DFT results

rhombohedral Nb6Zn7 [R-3m, #166], (0001) slab; r2SCAN; surface energy 2.12 J/m²
cubic iron aluminate [Fd-3m, #227]; r2SCAN; net moment 0.00 μB per atom
monoclinic Tb3Be2Ge4 [C2/m, #12]; r2SCAN; shear modulus 76 GPa; Young's modulus 181 GPa
monoclinic Ca2Os3B5 [C2, #5]; r2SCAN; bulk modulus 162 GPa
tetragonal Hf4MnBi2 [I4/mcm, #140]; r2SCAN+rVV10; energy of formation -0.32 eV per atom
cubic CuSc16Ge7Se32 [P-43m, #215]; HSEsol; density 4.61 g/cm³; energy above competing phases 86 meV/atom
orthorhombic ZrSI [Cmcm, #63]; r2SCAN+rVV10; volume 30.1 Å³ per atom
monoclinic CaGeSe2 [Pm, #6]; r2SCAN+rVV10; energy of formation -1.25 eV per atom
monoclinic Sb4(TeO4)(PO4)3 [Cm, #8]; HSE06; calculated band gap 1.78 eV
monoclinic Sc12Al11AsN24 [Pm, #6], (101) slab; r2SCAN (remark: may be polar); surface energy 1.63 J/m²
tetragonal Ag2CdSiTe4 [I-42m, #121], (001) slab; r2SCAN; ionization potential 5.10 eV
Hg2Ir2O7 [Fd-3m]; r2SCAN; density 11.20 g/cm³; energy above competing phases -40 meV/atom; cohesive energy 3.89 eV/atom; states at Fermi level 0.45 per eV per atom
hexagonal Mn2SbTe [P-6m2, #187]; r2SCAN (remark: the magnetic order is undecided); net moment 0.00 μB per atom
monoclinic CuAlTeSe [Cc, #9], (110) slab; r2SCAN; surface energy 0.42 J/m²
cubic U3NbC4 [Pm-3m, #221]; optB86b-vdW; volume 14.0 Å³ per atom
tetragonal Gd5Ni2Bi [I4/mcm, #140]; r2SCAN; net moment 4.93 μB per atom
cubic magnesium germanide; HSE06; calculated least direct gap 1.79 eV; calculated band gap with spin-orbit coupling 0.44 eV [measured: smallest direct gap = 1.6 eV (fluorite, Γ15 to Γ1 transition, from optical spectra), band gap = 0.54 eV (antifluorite, 298 K, indirect)]
hexagonal YHf2B6 [P6/mmm, #191], (11-21) slab; the study of adsorption in HSE06 (starting from r2SCAN's structures); adsorption energy of H by HSE06 -1.12 eV
hexagonal TbCuGe [P6_3mc, #186], (10-12) slab; the study of a molecule's splitting in DFT (r2SCAN, on a path from the gas that only a learned potential relaxed) (remark: on the first side of (10−12)); barrier to splitting gaseous H2 in r2SCAN 0 eV
B2 ScIr [Pm-3m], (111) surface; r2SCAN+rVV10; surface energy 2.62 J/m²
hexagonal Mg3In [P6_3/mmc, #194]; r2SCAN+rVV10; shear modulus 16 GPa; Young's modulus 42 GPa
rhombohedral Ti2VC2 [R-3m, #166]; r2SCAN; energy of formation -0.72 eV per atom
Bi5Ga2O12 [C2/m], (100) surface; r2SCAN+rVV10; surface energy 0.61 J/m²
hexagonal La5Bi3 [P6_3/mcm, #193]; r2SCAN; density 7.92 g/cm³; energy above competing phases 18 meV/atom; cohesive energy 4.31 eV/atom; states at Fermi level 0.72 per eV per atom